Simulation summary

| crystal | system | functional | ¹⁴N NQCC [MHz] | net spin within the atom's Voronoi cell [electrons] |
|---|---|---|---|---|
| AlN (aluminium nitride) | V_N–S_N, charge +1, spin 1/2, about C1 symmetry, nucleus: N with 4 Al at 1.87 to 1.89 Å, 4.52 Å from the atom with the most spin | r²SCAN on HSE06 geometries | 0.08 | 0.051 |